DFT results

ScNaSSe (#156) | r²SCAN | V/N 23.9 Å3/atom
GaAgMg$_{2}$Ba (#107) | r2SCAN+D3(BJ)-ATM | E$_{form}$ -0.27 eV atom⁻¹
NbHfSi$_{2}$As$_{2}$ (#99) | GGA-PBEsol | B$_{0}$ 150 GPa
Sc$_{4}$O$_{4}$IBr$_{3}$ (#8) | r2SCAN+D3(BJ)-ATM | V/N 20.7 Å3/atom
Ge3SiC4 (P-6m2) | r2SCAN+rVV10 | E$_{form}$ 0.66 eV atom⁻¹
TaNb2C3 (P4/nmm) | GGA-PBEsol | length of lattice vector a 3.141 Å | cell parameter along the c axis 13.37 Å | density ρ 10.14 g/cm3 | average nearest-neighbor distance 2.210 Å
WNbTa$_{2}$C$_{3}$ (#160) | GGA-PBEsol | lowest optical-branch frequency at the BZ center (negative for an imaginary mode) 70.78 cm^-1 | phonon-limited basal-plane resistivity at room temperature 31.87 μΩ-cm | ρ$_{c}$ (phonon-limited, 300 K) 51.00 μΩ-cm | electron-phonon mass enhancement parameter λ 0.444 | electron mean free path λ (300 K) 4.723 nm
AlRhPt$_{2}$ (#123) | MACE-MPA-0 (machine-learned potential) | G$_{VRH}$ 93.75 GPa | E$_{VRH}$ 247.0 GPa | C$_{11}$ 315.1 GPa | C$_{12}$ 198.6 GPa | C$_{13}$ 180.3 GPa | C$_{33}$ 285.1 GPa